crystal & case & method & remark & O 1s binding energy shift without final-state effects, relative to the O average in the defect-free film [eV] & initial-state O 1s core-level binding energy shift relative to the same atom in the defect-free structure [eV] \\
\hline
low-density a-InGaZnO4 (ρ = 4.75 g/cm³) & O atom (bonded to 2 Ga and 1 Zn; 3.89 Å from the defect) at an O vacancy (charge 0; the missing O was bonded to 1 In, 1 Ga and 1 Zn; nearest metals In at 1.5 Å, Zn at 1.7 Å, Ga at 2.7 Å, Zn at 2.9 Å and Zn at 3.5 Å) & DFT-r2SCAN & not checked against measurements; a learned potential made the glass; includes a lasting rearrangement of the glass; with the core hole its sign may differ & -0.11 & -0.20 \\